formula, symmetry, case, method, remark, result
wurtzite AlN, P6_3mc, "Ge-vacancy pair (GeAl–VN), spin-polarized, total moment 1 μB at charge state -1 and 0 μB at charge state -2, not the lowest-energy structure but a metastable one at charge state -2", HISS, "one charge is never the lowest (negative U); a lower electronic state was found; such barriers missed their lab check, and real ones can be far lower", classical barrier for electron capture at charge state -1 (configuration-coordinate diagram) 0.01 eV; Marcus barrier for electron capture in charge state -1 0.01 eV
W(110)/a-Al2O3/W(110) MIM structure with 6.2 added oxygen atoms per nm², -, Al atom (bonded to 5 O at 1.81 to 1.94 Å; 2.3 Å from the defect's centre; 3.4 Å into the amorphous Al2O3 from the electrode's outer plane) at an O vacancy (3.8 Å into the amorphous Al2O3 from the electrode's outer plane) in a stack, PBEsol ΔSCF on r2SCAN geometries, "atoms' shifts narrowly missed their lab check; one small model of the interface; the stack has a lower, rebuilt form; includes a wider rearrangement of the stack; a lower structure may be missing; a final state screened by an electron from the metal, up to 1 eV under the poorly screened one; the shift's zero is unsure by a few tenths of an eV; the frozen core made Al's shifts 12% off in test molecules", "Al 2p binding energy shift with respect to the average in defect-free amorphous Al2O3 at 3–5.5 Å from the metal 0.39 eV; Al 2p initial-state BE shift relative to the average for atoms between 3 and 5.5 Å from the metal in pristine amorphous Al2O3 0.87 eV; screening part of the Al 2p XPS chemical shift, measured from the mean line position 3–5.5 Å away from the metal in amorphous Al2O3 with the defect absent -0.48 eV"
gas-phase protolysis Mo((CH3)3CN)2(N(CH3)2)2 + HCOOH → Mo((CH3)3CN)2(N(CH3)2)(HCOO) + HN(CH3)2, -, -, PBE0-D3(BJ)//ωB97X-D3(BJ), the same calculation in ωB97M-V missed its lab check on transition metals' reaction enthalpies, 298 K reaction enthalpy -37.8 kJ mol⁻¹
"bond-breaking step CH3CH(CH3)OH* → CH3CH(CH3)O* + H* on fluorine-precovered ruthenium (0001), 11.8 F nm⁻²", -, 1.02 nm² surface supercell, harmonic transition-state theory on r2SCAN+rVV10//rev-vdW-DF2, "the same calculation in rev-vdW-DF2 missed its lab check on clean surfaces' barriers; may be too fast, as any rise to the separated fragments isn't counted", "log10 of the rate constant of the forward reaction in s⁻¹ at 200 °C -8.6; log10 of the rate constant of the forward reaction in s⁻¹ at 300 °C -4.7; log10 of the rate constant of the forward reaction in s⁻¹ at 400 °C -2.0; log10 of the probability of reaction per impinging gas molecule at 300 °C, provided the layer does not block it -8.4"
amorphous indium zinc oxide with an atomic In:Zn ratio of 5:1, -, "O atom (bonded to 3 In and 1 Zn; 3.32 Å from the defect) at an O vacancy (charge 0; the missing O was bonded to 4 In; nearest metals In at 1.9 Å, In at 1.9 Å, In at 2.3 Å, In at 2.4 Å and In at 3.8 Å)", LAK on r2SCAN geometries, such values missed their lab check; a learned potential made the glass; it may ionize in a larger cell, ¹⁷O QCC (C_Q) -2.92 MHz
Pt(111) substrate under thermal ALD cycles of CpPtMe3 followed by H2O, -, "doses: 10 Pa for 2 s then 100 Pa for 10 s, with 5 s purges", a mean-field microkinetic model on rev-vdW-DF2 (worse than guessing on published processes), "this model missed its lab check; the precursor already loosens a ligand as it lands; the model has no sink for the precursor's carbon, so any that stays limits growth; self-limited growth, with solid C favoured", net Pt growth per cycle at 400 °C 1.1 atoms/nm²
AlP (space group F-43m) doped with 3.8×10²⁰ cm⁻³ Ge occupying 1.56% of the P sublattice, -, "neutral dopants in a periodic supercell, lattice constants fixed at the undoped r2SCAN values, 3m site symmetry, without SOC", LAK on r2SCAN geometries, "not checked against measurements; another form is close in energy, and other methods may prefer it; one dopant per cell can't show mixed charge states", host-band free-carrier count per dopant 0.00
amorphous In-Ga-Zn oxide (In:Ga:Zn = 2:3:1), -, "O atom (bonded to 1 In and 2 Ga; 3.53 Å from the defect) at interstitial H (charge -1; as H on metal; nearest metals In at 1.8 Å, In at 2.1 Å, Ga at 2.7 Å, Ga at 2.8 Å and In at 3.2 Å)", LAK on r2SCAN geometries, such values missed their lab check; a learned potential made the glass; the structure isn't a minimum in HSE06; usually not the lowest form at this charge; includes a lasting rearrangement of the glass, ¹⁷O QCC (C_Q) 5.54 MHz